Computed values

- an isolated pair of neutral C and Os atoms, lowest electronic state found, head-on collision, by centre-of-mass energy: scalar-relativistic LDA (remark: not checked against measurements; lacks spin-orbit coupling, which matters here) turning-point distance for a collision energy of 1 eV 1.245 Å, turning-point distance for a collision energy of 3 eV 1.218 Å, turning-point distance for a collision energy of 10 eV 1.143 Å, turning-point distance for a collision energy of 30 eV 1.017 Å, turning-point distance for a collision energy of 100 eV 0.830 Å
- single gas-phase pair of neutral Si and Br atoms, lowest electronic state found, head-on collision, by centre-of-mass energy: scalar-relativistic ωB97M-V (remark: not checked against measurements) turning-point distance for a collision energy of 1 eV 1.679 Å, turning-point distance for a collision energy of 3 eV 1.615 Å, turning-point distance for a collision energy of 10 eV 1.471 Å, turning-point distance for a collision energy of 30 eV 1.267 Å, turning-point distance for a collision energy of 100 eV 0.980 Å, turning-point distance for a collision energy of 300 eV 0.722 Å